Simulation summary

According to DFT-PBEsol, Mg2GeO4 [Imma] (remark: doubtful) has a hole effective mass (harmonic mean over directions) of 2.395 mₑ. According to DFT-r2SCAN, Ba2SrPbTeS3 [Pm] (remark: doubtful) has a hole effective mass (harmonic mean over directions) of 0.689 mₑ. At the DFT-PBEsol level, ordered Cs0.5Rb0.5KZnO2 [Amm2] (remark: doubtful) shows a hole effective mass (harmonic mean over directions) of 1.522 mₑ. At the DFT (LDA) level, RbSiH2 [C2] shows a hole effective mass (harmonic mean over directions) of 2.199 mₑ. According to optB86b-vdW, Sr2CaMoO6 [C2/m] has a hole effective mass (harmonic mean over directions) of 3.173 mₑ. At the mBJ level, LiAgAl2Se4 [I-4] shows a hole effective mass (harmonic mean over directions) of 1.786 mₑ. At the DFT-PBEsol level, ordered Sc0.5Al0.5BN2 [Pm] shows a hole effective mass (harmonic mean over directions) of 1.250 mₑ. According to DFT-r2SCAN, CaSn2Te3 [P-3m1] has a hole effective mass (harmonic mean over directions) of 0.128 mₑ. According to DFT-PBEsol, ordered Mg0.2Cd0.8S [I-4] has a hole effective mass (harmonic mean over directions) of 0.369 mₑ, a VRH shear modulus G of 17.62 GPa, an E_VRH of 48.18 GPa, a second-order elastic constant C11 of 79.34 GPa and a second-order elastic constant C12 of 48.06 GPa. According to DFT (LDA), AlAg2BO4 [I-4] (remark: doubtful) has a hole effective mass (harmonic mean over directions) of 3.925 mₑ. According to DFT-r2SCAN, LaLiS2 [P-3m1] (remark: doubtful) has a hole effective mass (harmonic mean over directions) of 0.802 mₑ. According to DFT-r2SCAN, AgZn2I5 [P1] (remark: doubtful) has a hole effective mass (harmonic mean over directions) of 2.676 mₑ.